Q: What does r2SCAN give for CoMnO(AsO₄) in C2/c, #15?
A: The max. AM spin splitting is 0.17 eV, the average altermagnetic spin splitting is 0.034 eV and the energy by which the lowest altermagnetic ordering is favored over its best non-AM competitor is 12.2 meV per magnetic atom.

Task: estimate the r2SCAN+U result for MnTaO₃F in P4₁, #76.
Answer: max. AM spin splitting 0.29 eV and average altermagnetic spin splitting 0.075 eV